{"compound": "Mg5ZnO6", "space_group": "No. 155", "system": "P on the O site (PO) (site 1 of 3), 1 in every 24 substituted", "method": "LDA", "net spin magnetisation per cell [Bohr magnetons]": 0.999, "maximum local spin moment [Bohr magnetons]": 0.289}
{"compound": "ordered HfS0.5Te1.5", "space_group": "No. 12", "system": "2D sheet, 1 ML", "method": "HSE12", "electron affinity χ [eV]": 4.59}
{"compound": "Fr2ScInBr6", "space_group": "Fm-3m", "system": "Zn substituting for In, 1 in 4", "method": "GGA-PBEsol", "remark": "doubtful: the moment doesn't fit the electron count, so bands are partly filled on this k-mesh", "net spin magnetisation per cell [Bohr magnetons]": 0.732, "maximum local spin moment [Bohr magnetons]": 0.252}
{"compound": "ordered In0.75Ga0.25P (100) surface", "space_group": "No. 121", "system": "11.5-Å-thick slab", "method": "GGA-PBEsol", "ionization potential (IP) [eV]": 5.31}
{"compound": "V5Ge", "space_group": "Cmmm", "system": "(100) surface, 10.3 Å film", "method": "HISS", "theoretical bandgap [eV]": 0.00}
{"compound": "HfSnPtS6", "system": "Sb substituting for Pt in a sheet, 1 in 4", "method": "r²SCAN", "substitutional energy [eV]": 0.92}
{"compound": "MgTl2SiSe4", "space_group": "I-42m", "system": "(100) surface, 11.9 Å film", "method": "GGA-PBEsol", "ionization potential (IP) [eV]": 5.70}
{"compound": "ordered Cd0.75Mg0.125Zn0.125S0.75Se0.25", "space_group": "No. 42", "method": "HSE06", "theoretical bandgap [eV]": 2.14}
{"compound": "Zr2S3", "space_group": "No. 148", "system": "Hf on the Zr site (HfZr) (site 2 of 3), 1 in every 16 substituted", "method": "r²SCAN+SOC", "substitutional energy [eV]": 0.23}
{"compound": "LaCoBC", "space_group": "No. 129", "system": "neutral B on the C site (BC), supercell of 32 atoms", "method": "GGA-PBEsol", "DOS near EF (about ±0.4 eV) [states/eV per atom]": 0.715, "net spin magnetisation per cell [Bohr magnetons]": 0.000, "maximum local spin moment [Bohr magnetons]": 0.000}
{"compound": "CuSnSbSe3 (010) surface", "space_group": "No. 11", "system": "8.0-Å-thick slab", "method": "HSE06", "ionization potential (IP) [eV]": 5.27}
{"compound": "YSc4Pd5 (101) surface", "space_group": "No. 123", "system": "9.8-Å-thick slab", "method": "GGA-PBEsol", "DOS near EF (about ±0.2 eV) [states/eV per atom]": 0.671}
{"compound": "InGaSe3", "space_group": "No. 9", "method": "HISS", "electron effective mass m* [mₑ]": 0.18}
{"compound": "Pb7S2Se2Te3", "space_group": "No. 12", "system": "neutral interstitial Li atom (Li_i), supercell of 42 atoms", "method": "LDA", "remark": "doubtful", "net spin magnetisation per cell [Bohr magnetons]": 0.005, "maximum local spin moment [Bohr magnetons]": 0.001}
{"compound": "eta-Ti4Cu2O", "system": "Mn on the Cu site (MnCu), 1 in every 8 substituted", "method": "r²SCAN", "DOS near EF (about ±0.4 eV) [states/eV per atom]": 0.640, "degree of spin polarisation around EF [%]": -5.40, "net spin magnetisation per cell [Bohr magnetons]": 9.064, "maximum local spin moment [Bohr magnetons]": 2.774}
{"compound": "cubic double perovskite Sr2AlNbO6", "system": "Co on the Nb site (CoNb), 1 in every 4 substituted", "method": "r²SCAN+rVV10", "theoretical largest energy gap near the Fermi level [eV]": 1.260, "theoretical energy gap between occupied and unoccupied states [eV]": 0.000}
{"compound": "Ti5Rh3", "space_group": "No. 193", "system": "Zr on the Ti site (ZrTi) (8-fold site), 1 in every 20 substituted", "method": "HSE06", "remark": "doubtful: the cell isn't fully relaxed", "DOS near EF (about ±0.4 eV) [states/eV per atom]": 0.796}
{"compound": "Mg5Rh4Ga2 (001) surface", "space_group": "No. 2", "system": "7.5-Å-thick slab", "method": "r²SCAN", "surface energy per unit area [J m⁻²]": 1.67}
{"compound": "Mn2CoZn (110) surface", "space_group": "No. 99", "system": "4.0-Å-thick slab", "method": "GGA-PBEsol", "electron work function [eV]": 4.65}
{"compound": "ordered RuGe0.5Sn0.5", "space_group": "No. 123", "method": "v2-sregTM", "DOS near EF (about ±0.2 eV) [states/eV per atom]": 0.219, "average vF [10⁵ m/s]": 6.055}
{"compound": "FeCoZn (110) surface", "space_group": "No. 107", "system": "10.1-Å-thick slab", "method": "r²SCAN", "DOS near EF (about ±0.2 eV) [states/eV per atom]": 0.420, "degree of spin polarisation around EF [%]": -27.06, "maximum local spin moment [Bohr magnetons]": 3.022}
{"compound": "TiPt4S3Se7", "space_group": "No. 156", "method": "r²SCAN+D3(BJ)", "length of lattice vector a [Å]": 3.643, "lattice constant c [Å]": 27.08}
{"compound": "MgSc2Au2 (100) surface", "space_group": "No. 127", "system": "7.6-Å-thick slab", "method": "GGA-PBEsol", "surface energy per unit area [J m⁻²]": 1.56}
{"compound": "Ni7GaAs2", "space_group": "No. 139", "method": "r²SCAN", "length of lattice vector a [Å]": 3.631, "lattice constant c [Å]": 18.69, "density [g/cm^3]": 8.500, "⟨dNN⟩ [Å]": 2.366, "minimum interatomic distance [Å]": 2.324}
{"compound": "B1 AmP (001) surface", "system": "11.2-Å-thick slab", "method": "MS-B86bl", "remark": "doubtful: it includes the strain energy of another functional's geometry", "surface energy per unit area [J m⁻²]": 0.75}
{"compound": "LiSr3IrO6", "space_group": "No. 167", "system": "Co on the Ir site (CoIr), 1 in every 4 substituted", "method": "r²SCAN", "net spin magnetisation per cell [Bohr magnetons]": 8}
{"compound": "ScTaCo2Bi2 (100) surface", "space_group": "No. 31", "system": "4.3-Å-thick slab", "method": "GGA-PBEsol", "ionization potential (IP) [eV]": 4.06}
{"compound": "PtPd2Cu (110) surface", "space_group": "No. 63", "system": "10.8-Å-thick slab", "method": "r²SCAN+rVV10", "theoretical bandgap [eV]": 0.00}
{"compound": "LiSb3O4Cl2", "space_group": "Amm2", "method": "SevenNet-0 (machine-learned potential)", "minimum optical phonon frequency ω_min at the Γ point (imaginary modes negative) [cm-1]": 53.14}
{"compound": "Ge6SnTe8", "space_group": "No. 148", "system": "2D sheet, 2-layer stack", "method": "rev-vdW-DF2", "electron affinity χ [eV]": 5.13}
{"compound": "Cr8Rh", "space_group": "No. 139", "method": "LDA", "DOS near EF (about ±0.2 eV) [states/eV per atom]": 1.091}
{"compound": "ordered Mg0.5Cd0.5Zn2P2", "space_group": "No. 12", "method": "PET-OMat-S (machine-learned potential)", "Voigt–Reuss–Hill shear modulus [GPa]": 25.49, "VRH-averaged elastic modulus E [GPa]": 67.91, "highest zone-center phonon frequency of the computed cell [cm-1]": 299.3, "mixing energy relative to MgZn2P2 and CdZn2P2 in the P-3m1 structure [meV atom⁻¹]": 5.095, "Poisson's ratio (Hill)": 0.332, "aggregate compressional wave velocity VP [km/s]": 4.618}